Simulation summary

Ti on Hf's site in monoclinic HfO2 (P21/c) (charge -1, spin 1/2, about C1 symmetry, nucleus: Hf with 7 O at 2.07 to 2.26 Å, 3.42 Å from the atom with the most spin) was studied in HSE06 (remark: hardly checked against measurements for such a metal; the isotropic part lacks core polarization), where its smallest-magnitude principal value of the ¹⁷⁷Hf hyperfine tensor equals 4.38 MHz, its ¹⁷⁷Hf A-tensor eigenvalue of intermediate magnitude equals 4.71 MHz and its ¹⁷⁷Hf HFC principal value A<sub>ii</sub> (greatest in magnitude) equals 4.84 MHz.